GeSb2Se2Te2, neutral germanium-on-selenium antisite (next to 3 Sb) in a sheet, 28-atom cell, from the pure elements by DFT-PBEsol (remark: doubtful) → defect formation energy 1.44 eV
tetragonal RuNiAgAl2 [I4mm], neutral nickel-on-ruthenium antisite, 25-atom cell, from the pure elements by PET-OMat-S (machine-learned potential) → defect formation energy -0.34 eV
Bi3SbTe6, neutral tellurium-site vacancy (site 5 of 6) in a sheet, 20-atom cell, from the pure elements by optB88-vdW (remark: doubtful: it includes the strain energy of another functional's geometry) → defect formation energy 1.42 eV
monoclinic Ga3Al2As4Sb [Cm], neutral aluminum-site vacancy (next to 4 As), 30-atom cell, from the pure elements by DFT-r2SCAN (remark: doubtful: it includes the strain energy of another functional's geometry) → defect formation energy 4.13 eV